bare Cu(111), ordered monolayer of the phosphonic acid C10H6F17O3P (R-PO(OH)2 → RPO3H* + ½ H2, R = 1H,1H,2H,2H-perfluorodecyl), 3.64 molecules per nm², 2 per cell / rev-vdW-DF2 (remark: this kind of calculation missed its lab check; such changes were mostly too negative) / work function change upon coating: 0.50 eV
bare (0001) surface of α-Al<sub>2</sub>O<sub>3</sub>, ordered monolayer of the phosphonic acid C8H19O3P (R-PO(OH)2 → RPO3H* + H*, R = octyl, H* on a surface anion), 1-molecule cell, 2.56 molecules/nm² / rev-vdW-DF2 (remark: this kind of calculation missed its lab check; such changes were mostly too negative; protons moved, so the layer isn't quite the equation's product; includes a rearrangement of the surface) / surface-dipole contribution to the work function change on coating (vacuum-level step, no band bending): -0.38 eV